{"compound": "Al3Cu2Sr", "space_group": "Cmcm, orthorhombic", "system": "neutral vacancy on the Cu sublattice, 24-atom cell", "method": "PBEsol", "density of electronic states g(E) within roughly 0.4 eV on either side of the Fermi level [states/eV per atom]": 0.305}
{"compound": "Cu2SbTi", "space_group": "P4/mmm, tetragonal", "system": "neutral vacancy on the Ti sublattice, 32-atom cell", "method": "HSE06", "density of electronic states g(E) within roughly 0.4 eV on either side of the Fermi level [states/eV per atom]": 0.359}
{"compound": "Au5Pd2Zn", "space_group": "Pbam, orthorhombic", "system": "neutral vacancy on the Zn sublattice, 32-atom cell", "method": "PBEsol", "density of electronic states g(E) within roughly 0.4 eV on either side of the Fermi level [states/eV per atom]": 0.325}
{"compound": "In2Ni", "space_group": "Fddd, orthorhombic", "method": "r²SCAN", "density of electronic states g(E) within roughly 0.4 eV on either side of the Fermi level [states/eV per atom]": 0.425}
{"compound": "Au7Al5", "space_group": "C2/m", "system": "Tl substituting for Al (12-fold site), 1 in 15", "method": "HSE06", "density of electronic states g(E) within roughly 0.4 eV on either side of the Fermi level [states/eV per atom]": 0.233}
{"compound": "C4NO3Ti8", "space_group": "R-3m, rhombohedral", "system": "Si on the C site (site 1 of 2), 25% Si", "method": "PBEsol", "density of electronic states g(E) within roughly 0.4 eV on either side of the Fermi level [states/eV per atom]": 0.409}
{"compound": "GeNiY", "space_group": "Pnma, orthorhombic", "system": "neutral interstitial B, 24-atom cell", "method": "mBEEF", "density of electronic states g(E) within roughly 0.4 eV on either side of the Fermi level [states/eV per atom]": 0.466}
{"compound": "GaGeLaZn2", "space_group": "Cmme, orthorhombic", "system": "Ni on the Ge site, 1 in 6", "method": "SOGGA", "density of electronic states g(E) within roughly 0.4 eV on either side of the Fermi level [states/eV per atom]": 0.307}
{"compound": "Ca3Mg4", "space_group": "P63/m", "system": "neutral Ca interstitial, 28-atom cell", "method": "LDA", "density of electronic states g(E) within roughly 0.4 eV on either side of the Fermi level [states/eV per atom]": 0.750}
{"compound": "GaPd14V", "space_group": "P4/mmm, tetragonal", "system": "neutral Ga on the Pd site (site 5 of 5), 32-atom cell", "method": "HSE06", "density of electronic states g(E) within roughly 0.4 eV on either side of the Fermi level [states/eV per atom]": 0.573}
{"compound": "ordered In1.5Al1.5NAs2", "space_group": "P3m1, trigonal", "system": "neutral vacancy on the In sublattice (next to 4 As), 36-atom cell", "method": "HSEsol", "density of electronic states g(E) within roughly 0.4 eV on either side of the Fermi level [states/eV per atom]": 0.174}
{"compound": "RhTa5", "space_group": "Cmmm, orthorhombic", "method": "r²SCAN+SOC", "density of electronic states g(E) within roughly 0.4 eV on either side of the Fermi level [states/eV per atom]": 0.753}
{"compound": "Mg2WRh3", "space_group": "P4/mmm", "system": "Sn substituting for Mg, 1 in 8", "method": "r²SCAN", "density of electronic states g(E) within roughly 0.4 eV on either side of the Fermi level [states/eV per atom]": 0.524}
{"compound": "BaPdZn2", "space_group": "R3m", "system": "Hg substituting for Zn (site 2 of 2), 1 in 16", "method": "HSE06", "density of electronic states g(E) within roughly 0.4 eV on either side of the Fermi level [states/eV per atom]": 0.438}
{"compound": "AgCuSb", "space_group": "P4/nmm, tetragonal", "system": "Pb on the Sb site, 1 in 8", "method": "r²SCAN+SOC", "density of electronic states g(E) within roughly 0.4 eV on either side of the Fermi level [states/eV per atom]": 0.310}
{"compound": "Sb8Te3", "space_group": "C2/m, monoclinic", "system": "neutral vacancy on the Sb sublattice (site 2 of 4), 33-atom cell", "method": "HSEsol", "density of electronic states g(E) within roughly 0.4 eV on either side of the Fermi level [states/eV per atom]": 0.241}